Calculations on a (131)-oriented surface of WTi5C6 (C2/m, monoclinic) with RPBE yield an adsorption energy of whole H2O in RPBE of -0.26 eV.

With RPBE, we obtain for the (110) surface of Heusler Co2FeGe (Fm-3m) an adsorption energy of whole H2O in RPBE of -0.19 eV.

Calculations on a (110)-oriented surface of TiNi2Si (Fm-3m, cubic) with RPBE yield an adsorption energy of whole H2O in RPBE of -0.70 eV.

With RPBE, we obtain for the (001) surface of Ni5Pd7 (C2/m) an adsorption energy of whole H2O in RPBE of -0.10 eV.

With RPBE, we obtain for a (0001)-oriented surface of Cu4BaGe2 (R-3m, rhombohedral) an adsorption energy of whole H2O in RPBE of -0.59 eV.

With RPBE, we obtain for a (111)-oriented surface of Co4MnTa (F-43m, cubic) an adsorption energy of whole H2O in RPBE of -0.31 eV.

Calculations on a (111)-oriented surface of L12 lanthanum tristannide (Pm-3m, cubic) with RPBE yield an adsorption energy of whole H2O in RPBE of -0.42 eV.